Computed values

LDA predicts that the (110) surface of Co4ZnGa3 in P4/mmm (10.0 Å film) has an electronic density of states near the Fermi level (within about 0.2 eV) of 0.918 states/eV per atom.
HISS+SOC predicts that the (110) surface of HfTiMoNi in P4mm (4.5 Å film) (remark: doubtful) has an electronic density of states near the Fermi level (within about 0.2 eV) of 0.634 states/eV per atom.
r2SCAN gives the Pd₆Ca₂As₃ (101̄0) surface in P6̄2m (12.6 Å slab) an electronic density of states near the Fermi level (within about 0.2 eV) of 0.329 states/eV per atom.
AM05 gives Cu₃Pt in Pm3̄m (remark: doubtful) an electronic density of states near the Fermi level (within about 0.2 eV) of 0.458 states/eV per atom.
BLYP predicts that the In₂AuPd (101̄0) surface in P3̄m1 (10.9 Å slab) has an electronic density of states near the Fermi level (within about 0.2 eV) of 0.496 states/eV per atom.
HSE06 predicts that AgAuScY in F4̄3m has an electronic density of states near the Fermi level (within about 0.2 eV) of 0.544 states/eV per atom and an average Fermi velocity of 5.742 10⁵ m/s.
optPBE-vdW predicts that the (110) surface of Mn2CoSn in F-43m (4.2 Å film) (remark: doubtful: the cells may be in different spin or electronic states, so their differences needn't come from the stated change) has an electronic density of states near the Fermi level (within about 0.2 eV) of 0.912 states/eV per atom, a spin polarization near EF of -29.42 % and a max. atomic spin moment ms of 3.620 Bohr magnetons.
vdW-DF3-opt1 gives the ε1-Cu₃Ge (001) surface in Pmmn (13.5 Å slab) an electronic density of states near the Fermi level (within about 0.2 eV) of 0.294 states/eV per atom.
HSE06 gives a (110) film of TiRu2Ni3Al4 (about 8 Å thick, with Si for the outermost Al) an electronic density of states near the Fermi level (within about 0.2 eV) of 0.410 states/eV per atom.
HSE12 gives the (010) surface of MnCu2Zn6 in C2/m (7.6 Å film) (remark: not the ground state; doubtful) an electronic density of states near the Fermi level (within about 0.2 eV) of 0.292 states/eV per atom and a spin polarization near EF of -21.08 %.
HSEsol gives the ordered Ba₀.₅Sr₁.₅Zn (110) surface in C2/m (8.6 Å slab) an electronic density of states near the Fermi level (within about 0.2 eV) of 0.940 states/eV per atom.
HSE06 gives the Ga₆CrLa₂ (110) surface in Fm3̄m (12.6 Å slab) (remark: not the ground state) an electronic density of states near the Fermi level (within about 0.2 eV) of 0.380 states/eV per atom, a spin polarization near EF of 1.00 % and a max. atomic spin moment ms of 3.958 Bohr magnetons.
optB88-vdW predicts that the AgYCa₂ (110) surface in P4mm (7.7 Å slab) (remark: doubtful) has an electronic density of states near the Fermi level (within about 0.2 eV) of 1.260 states/eV per atom.
PBEsol predicts that the (010) surface of LaNi2Al5 in Immm (14.0 Å film) has an electronic density of states near the Fermi level (within about 0.2 eV) of 0.428 states/eV per atom.
r2SCAN+SOC predicts that the Nb₃C₂ (0001) surface in R3̄c (15.0 Å slab) has an electronic density of states near the Fermi level (within about 0.2 eV) of 0.455 states/eV per atom.
TASK predicts that BiLa₃S₂ in P3̄m1 has an electronic density of states near the Fermi level (within about 0.2 eV) of 0.429 states/eV per atom.